Simulation summary

Q: What does r2SCAN+rVV10 give for a (111)-oriented surface of Rb₂RuI₆ (Fm-3m) (19.1 Å thin film)?
A: The magnetic moment is 0.22 μB/atom.

Q: What does PBEsol+SOC give for a (100)-oriented surface of HoRu₂Si₂ (I4/mmm) (4.1 Å thin film)?
A: The magnetic moment is 0.70 μB/atom.

Q: What does r2SCAN give for a (001)-oriented surface of Mg₂CuAs₂O₈ (P-1) (18.6 Å thin film)?
A: The magnetic moment is 0.08 μB/atom.

Task: estimate the HSE06 result for a (10-10)-oriented surface of Hf₂Mn₃Ga (P6₃/mmc) (4.2 Å thin film).
Answer: magnetic moment 1.73 μB/atom